r2SCAN+U (on a learned potential's structures, which DFT didn't relax again where its forces were small, with any size correction from that potential's own relaxations) run on Li2MgTi3O8 (R-3m), ion: Li, by: vacancy, directions: 1 finished: E_m(V_Li) = 0.53 eV